We ran DFT-r2SCAN on beryllium diffusion via vacancies in Re (rhenium) in P63/mmc (replacing rhenium, with a rhenium-site vacancy as its partner) and found that its Bader charge of Be (at the transition state) is 1.42 e, its magnetic moment of Be (at the transition state) is 0 μB, its relaxation volume (at the transition state) is -8.0 Å³ and its shortest Be-Re distance (at the transition state) is 2.49 Å.
We ran DFT-r2SCAN on a pair made of substitutional beryllium on the gallium site and a beryllium interstitial defect (Be_Ga–Be_i) in GaN (gallium mononitride) (charge +1, atom: Be with 4 N at 1.67 to 1.86 Å, 1 Be at 1.90 Å and 3 Ga at 2.31 to 2.41 Å, part of the defect) and found that its Bader charge of Be (ground state) is 1.69 e.
When beryllium diffusing interstitially in CoSi2 (cobalt disilicide) in Fm-3m is calculated with DFT-r2SCAN, the Bader charge of Be (in the lowest state) is 1.66 e, the magnetic moment of Be (in the lowest state) is 0 μB, the relaxation volume (in the lowest state) is 2.7 Å³, the shortest Be-Si distance (in the lowest state) is 2.40 Å and the shortest Be-Co distance (in the lowest state) is 2.59 Å.
When beryllium diffusion via vacancies in TaC (tantalum(IV) carbide) in Fm-3m (replacing tantalum, with a tantalum-site vacancy as its partner) is calculated with DFT-r2SCAN, the Bader charge of Be (at the transition state) is 1.67 e, the magnetic moment of Be (at the transition state) is 0 μB, the relaxation volume (at the transition state) is 1.6 Å³ and the shortest Be-C distance (at the transition state) is 1.80 Å.